First-principles data

According to GGA-PBEsol, ZrO2:Ba (6.25 cat%) in the monoclinic P21/c phase with compensating V_O on 3.12% of sites (coherent with the (001) plane of the polar phase at 0% biaxial strain, in its own most stable orientation, one SQS supercell (Zr30Ba2O62)) (remark: not checked against measurements) has an energy relative to the polar orthorhombic Pca2_1 film of -22.5 meV per formula unit.

According to LDA, zinc blende Zn0.67Mg0.33O doped with Al on 4.17% of cation sites, charge-compensated by cation vacancies on 2.08% of cation sites (fully relaxed, single Zn29Mg16Al2O48 SQS) (remark: not checked against measurements) has an E − Ewz of 31.1 meV per formula unit.

According to HSE06-D3(BJ) on r2SCAN+rVV10 geometries, bilayer of CdI2-type ZnBr2 on PtSe2 with parallel layers in AbC/BcA stacking (sites labeled bottom to top, uppercase for anions and lowercase for cations, strained to the same lattice parameter) (remark: not checked against measurements) has a change in electrostatic potential from the bottom vacuum to the top vacuum of 128.1 mV.

According to r²SCAN, a free-standing 0.76 nm diameter [100] nanowire of HfN in Fm-3m (18 atoms per repeat, as Hf9N9, 300 K, current along the wire, by projection on atomic spheres) has a G_undercoordinated/G_total (ballistic) of 89.0 %.

At the r2SCAN+rVV10 level, (La, Cl) co-doped rutile TiO2 with 1 La replacing Ti and 1 Cl replacing O in 16 formula units (lowest in energy of the arrangements tried, relaxed to σij = 0, Cm space group, indexed on the ideal rutile cell with a ≤ b) (remark: this method missed its lab check; the rutile cell can't hold a distortion that may lower it; functionals disagree on whether it's polar; the cell is polar, so this may be a frozen ferroelectric's response; its symmetry isn't settled; undoped rutile TiO2 comes out much too soft) shows a frequency of the a-polarised soft phonon of 4 1/cm, a soft-mode frequency ωs in the b direction of 4 1/cm, a polar soft-mode frequency ωSM along c of 76 1/cm, an a-axis soft-mode contribution normalized to the a-axis ionic dielectric constant of 0.89, a fraction of the b-axis ionic permittivity due to the soft mode of 0.89 and a c-axis soft-mode contribution normalized to the c-axis ionic dielectric constant of 0.34.

At the r2SCAN+rVV10 level, the band of the symmetric Sn-Cl stretch of Cl bonded to Sn (mixed with the motion of the slab's own bonds; 2 modes per cell) at the reacting site after the step SnCl4(g) → SnCl3* + Cl* (at two bonded surface atoms (bare Si and bare Si)) on otherwise H-covered Si(110) (1.3 nm² cell) (remark: the product may have lower forms; less sure, as it couples to atoms that were held) shows an ω_harm (lowest mode of the band) of 335 1/cm, a harmonic vibrational frequency of the band's highest mode of 370 1/cm, a band position in the harmonic approximation with the electric vector perpendicular to the surface of 347 1/cm and a ν̃_harm for in-plane polarised light of 357 1/cm.

According to DD-PBE0 on HSE06 geometries, F on O's site next to Ge on Y's site in cubic Y2O3 in Ia-3 (charge -1, spin 1/2, on the Y site with 6 O at a mean 2.28 Å, about C1 symmetry) has an integrated spin density summed over all F sites of 0.00 electrons, an integrated spin density summed over all Ge sites of 0.54 electrons, an integrated spin density summed over all O sites of 0.29 electrons and an integrated spin density summed over all Y sites of 0.16 electrons.

According to rev-vdW-DF2, an ordered monolayer of the sulfonic acid C8H18O3S (R-SO3H → RSO3* + H*, R = octyl, H* on a surface anion) on bare rutile TiO2(110) (5.23 molecules per nm², 2 per cell) (remark: not checked against measurements; sensitive to the slab's thickness; not every molecule is bonded to the surface; protons moved, so the layer isn't quite the equation's product) has a grafting energy per molecule from the vapour onto the ungrafted surface (favourable when negative) of -2.07 eV and a grafting energy per unit area from the vapour onto the ungrafted surface (negative = favourable) of -10.8 eV/nm².

According to rev-vdW-DF2, the reaction Al(CH3CH(CH2)CH3)Cl* → Al(CH3CH(CH2)CH3)* + Cl* on Al/Cu-terminated θ-CuAl2(101) (remark: this method puts whole depositions too far uphill) has a reaction energy E_rxn, non-interacting separate adsorbates of 0.02 eV.

According to r2SCAN ΔSCF on r2SCAN+rVV10 geometries, a C atom (bonded to O and 3 C; one of 4 alike) of intact adsorbed Hf(OtBu)4 on bare Ru(0001) (coverage 0.63 per nm²) (remark: not checked against measurements) has a core-level C 1s binding-energy shift (relative to C bonded to O and 3 C in gaseous Hf(OtBu)4, after adding the adsorbate-free surface's work function) of -0.21 eV, an initial-state part of the C 1s shift (relative to C bonded to O and 3 C in gaseous Hf(OtBu)4, after adding the adsorbate-free surface's work function) of 1.71 eV and a final-state (screening) part of the C 1s shift (relative to C bonded to O and 3 C in gaseous Hf(OtBu)4, after adding the adsorbate-free surface's work function) of -1.92 eV.

According to binary-encounter-Bethe (BEB) theory on G0W0 levels//ωB97X-D3(BJ), gaseous GeHEt2 (name: diethylhydridogermanium) (remark: this method missed its lab check) has a σ_max (total electron-impact ionization) of 16.7 Å².

At the G0W0@ωB97X-D3(BJ)//ωB97X-D3(BJ) level, gaseous VI3 (name: vanadium triiodide) (remark: not checked against measurements) shows a BE of occupied level 7 (levels counted from the highest, degeneracies grouped) of 10.6 eV, a BE of occupied level 8 (levels counted from the highest, degeneracies grouped) of 10.6 eV, a BE of occupied level 9 (levels counted from the highest, degeneracies grouped) of 11.1 eV, a BE of occupied level 10 (levels counted from the highest, degeneracies grouped) of 11.1 eV, a BE of occupied level 11 (levels counted from the highest, degeneracies grouped) of 11.3 eV and a BE of occupied level 12 (levels counted from the highest, degeneracies grouped) of 11.4 eV.

According to r²SCAN, an In atom (bonded to 6 O; to 4 O without the defect; 3.95 Å from the defect) at an O vacancy (charge 0; the missing O was bonded to 3 In; nearest metals In at 1.7 Å, In at 2.1 Å, In at 3.4 Å, In at 3.6 Å and In at 3.8 Å) in amorphous In-Zn oxide (In:Zn = 2:1) (remark: such values missed their lab check, which had only other elements; a learned potential made the glass; it may ionize in a larger cell) has a ¹¹⁵In quadrupolar coupling constant C_Q of 254 MHz and a quadrupole asymmetry parameter η of 0.16.

According to LAK on r2SCAN geometries, an O atom (bonded to 1 In, 1 Ga and 2 Zn at 1.92 to 2.15 Å) in non-crystalline In–Ga–Zn oxide with [In]:[Ga]:[Zn] = 1:2:1 (defect-free quenched configuration #6) (remark: such values missed their lab check; a learned potential made the glass; the sign means little, as η is near 1) has an oxygen-17 quadrupolar coupling C_Q of 2.67 MHz.

At the r2SCAN+rVV10 level, a single Rh adatom at a close-packed step of Al(100) (remark: the adatom is metastable, as it's lower once it enters or rearranges the surface) shows a closest Al contact distance at the base of the step of 2.37 Å and a Hirshfeld local magnetic moment magnitude at the bottom of the step of 0.00 μB.

According to DD-PBE0 on HSE06 geometries, Si on Hf's site next to Ti on Hf's site in HfSiO4 in I41/amd (charge +1, spin 1/2, about C1 symmetry, nucleus: Si with 5 O at 1.72 to 1.85 Å and 1 Si at 2.53 Å, part of the defect, 3.05 Å from the atom with the most spin) has a Voronoi spin population of the atom of -0.002 electrons.

According to rev-vdW-DF2, H absorbed interstitially just under the Al-terminated NiAl(100) surface (least tightly bound of 7 adsorbed H per cell (10.6 per nm²), incorporated at its most favorable site 2.15 to 4.3 Å into the slab, with the others kept on the surface) (remark: this method missed its lab check on pure metals) has a ΔE vs. H(ads) of 0.87 eV.

According to r2SCAN+rVV10//rev-vdW-DF2, the reaction Rh(acac)(CO)* → Rh(acac)* + CO* on Rh(100) (acac: acetylacetonate) (remark: this method puts whole depositions too far uphill) has a reaction energy E_rxn, non-interacting separate adsorbates of 0.16 eV.

According to r2SCAN+rVV10, the reaction Si-O + HBr → Si-Br + H-O of one molecule with one Si-O bond in amorphous silicon oxycarbide with 9% C and no H (modelled as Si42C10O64) (at one 1.67 Å bond picked for a low product, with the attacked Si bonded to 4 O, and the leaving O to 2 Si at an angle of 133° to the bond) (remark: the glass is a bond-switching model) has a zero-point contribution to the precursor-state energy (referenced to the gas-phase molecule and pristine glass) of 0.05 eV, a ZPE of the transition state minus that of the free gas and the empty glass of 0.02 eV and a change in zero-point energy on reaction (from the free molecule and the empty glass) of 0.14 eV.

At the transition-state theory on r2SCAN+rVV10 with PBEsol's prefactor level, a Zn adatom on Ti(0001) (remark: this method missed its lab check on barriers; only a scale, as the barrier is under 3 kT) shows a per-path rate constant for hopping in the lowest-barrier direction at 25 °C of 4.5e+11 s⁻¹, a per-path rate constant for hopping in the lowest-barrier direction at 100 °C of 6.3e+11 s⁻¹, a per-path rate constant for hopping in the lowest-barrier direction at 250 °C of 9.2e+11 s⁻¹ and a per-path rate constant for hopping in the lowest-barrier direction at 400 °C of 1.1e+12 s⁻¹.

According to r²SCAN, charge-compensated Sc-doped tetragonal HfO2 (P42/nmc) with Sc on 6.25% of cation sites and vacancies on 1.56% of O sites (coherent with the (111) plane of the polar phase at 0% biaxial strain, in its own most stable orientation, one SQS supercell (Hf30Sc2O63)) (remark: the same calculation in r2SCAN+rVV10 missed its lab check; the tetragonal cell is distorted, and is tetragonal only on average) has an energy relative to the polar orthorhombic Pca2_1 film of 49.2 meV per formula unit.

At the r2SCAN+rVV10 level, Zn/Ge co-doped zinc-blende GaN (16.7% Zn and 16.7% Ge, as fractions of cation sites) (fully relaxed, single Ga32Zn8Ge8N48 SQS) (remark: not checked against measurements) shows a lattice parameter a of 4.493 Å.

At the DD-RSH-CAM level, Au_Al in monoclinic ordered Sc0.125Al0.875N in #8 (chemically ordered alloy, 2a site, 4 N neighbors, mean bond length 1.91 Å) (remark: spin-orbit coupling matters here, and is left out; less sure for a partly filled d or f shell; the carriers may be the host's own; a charge may not be stable) shows a (4+/+) thermodynamic transition level above the valence band edge of 0.86 eV and a (4+/+) thermodynamic transition level below the conduction band edge of 5.14 eV.

At the HSE06 (relaxed in HSE06) level, interstitial H in amorphous In-Ga oxide (In:Ga = 1:2) (180-atom sample no. 6, Fermi level at the conduction band minimum, against ½H2) (remark: a learned potential made the glass; the activation energy is too high, to judge by measurements) shows an E_f + Em (lowest formation energy, long-range migration barrier), q = +1 of 0.47 eV.